First-principles data

compound; method; remark; energy of O in the substitutional position above its ground-state configuration there [eV]; ΔE(O_i) relative to the most stable O state there [eV]
bulk diffusion of oxygen in bcc molybdenum; DFT-r2SCAN; this method missed its lab check; 0.30; 0.00
O diffusion along the Σ9 (221)[1-10] symmetric tilt grain boundary in fcc Rh; DFT-r2SCAN; this method missed its lab check; 0.43; 0.00